Calculated properties

Compound, Symmetry, Case, Method, Remark, ²⁷Al isotropic hyperfine coupling constant [MHz], ²⁷Al anisotropic hyperfine constant b (A∥ = a + 2b) [MHz]
alpha-Al2O3, R-3c, "C on Al's site, charge +2, spin 1/2, about C1 symmetry, nucleus: Al with 5 O at 1.80 to 1.93 Å, 1.88 Å from the atom with the most spin", DD-PBE0 on HSE06 geometries, the isotropic part lacks core polarization, -19.9, 1.10
w-aluminum nitride, -, "point defect C_i, charge 0, spin 1, about Cs symmetry, nucleus: Al with 4 N at 1.81 to 1.87 Å, 2.81 Å from the atom with the most spin", HSE06 hybrid DFT, the ground state is unsure; the isotropic part lacks core polarization, 40.2, 3.90
hexagonal lanthanum oxide, P-3m1, "point defect Al_La, charge +1, spin 1/2, about Cs symmetry, nucleus: Al with 4 O at 1.80 to 1.81 Å, part of the defect, 3.39 Å from the atom with the most spin", DD-PBE0 on HSE06 geometries, the isotropic part lacks core polarization, -1.64, 0.50
alpha-quartz silica, P3221, "Al_Si–Al_Si complex, charge -1, spin 1/2, about C1 symmetry, nucleus: Al with 4 O at 1.70 to 1.81 Å, part of the defect, 1.81 Å from the atom with the most spin", PBEsol on HSE06 geometries, the isotropic part lacks core polarization, -24.1, 0.98
monoclinic hafnium oxide, P21/c, "Al_Hf–N_O complex, charge +1, spin 1/2, on the O site with 3 Hf at a mean 2.08 Å, about C1 symmetry, nucleus: Al with 4 O at 1.86 to 1.89 Å and 1 N at 1.88 Å, part of the defect, 1.88 Å from the atom with the most spin", HSE06 hybrid DFT, this charge is never the stable one; the isotropic part lacks core polarization, -29.0, 1.21
monoclinic HZO, Pc, "Al_Zr–v_O complex, polar orthorhombic phase, Hf and Zr in alternate (001) planes, charge +2, spin 1/2, on the O site with 2 Hf and 2 Zr at a mean 2.19 Å, about C1 symmetry, nucleus: Al with 6 O at 1.92 to 1.98 Å, part of the defect, 1.95 Å from the atom with the most spin", DD-PBE0 on HSE06 geometries, the isotropic part lacks core polarization, -24.7, 1.01
4H-silicon carbide, -, "Al_Si–O_i complex, 4H polytype, charge 0, spin 1/2, on the quasi-cubic site of Si, about Cs symmetry, nucleus: Al with 1 O at 1.86 Å and 4 C at 1.93 to 2.36 Å, part of the defect, 2.36 Å from the atom with the most spin", r2SCAN on HSE06 geometries, the isotropic part lacks core polarization, -10.3, 1.11
monoclinic IGZO, P2/m, "Al_Ga–F_i complex, Ga and Zn ordered in rows, charge 0, spin 1/2, about C1 symmetry, nucleus: Al with 1 F at 1.78 Å and 5 O at 1.83 to 2.07 Å, part of the defect, 2.07 Å from the atom with the most spin", HSE06 hybrid DFT, the isotropic part lacks core polarization, -10.2, 1.22
silicon-I, -, "Al_Si–Ni_i complex, charge 0, spin 1/2, about Cs symmetry, nucleus: Al with 1 Ni at 2.36 Å and 4 Si at 2.39 to 2.56 Å, part of the defect, 2.36 Å from the atom with the most spin", DD-PBE0 on HSE06 geometries, the isotropic part lacks core polarization, 4.66, 12.9
C, Fd-3m, "Al on C's site, charge +1, spin 1, about C3v symmetry, nucleus: Al with 4 C at 1.76 to 1.81 Å, part of the defect, 1.81 Å from the atom with the most spin", HSE06 hybrid DFT, probably depends on the cell's size; the isotropic part lacks core polarization, -43.1, -11.7